Computed values

Formula & Space group & System & Method & S at carrier concentration 1e+18 cm⁻³ and T = 600 K [μV K⁻¹] & S at carrier concentration 1e+19 cm⁻³ and T = 600 K [μV K⁻¹] & S at carrier concentration 1e+20 cm⁻³ and T = 600 K [μV K⁻¹] & S at carrier concentration 1e+21 cm⁻³ and T = 600 K [μV K⁻¹] \\
\hline
CuAuTeSe3 & P21/m & holes & HSE06 + spin-orbit coupling & 180 & 316 & 151 & 75 \\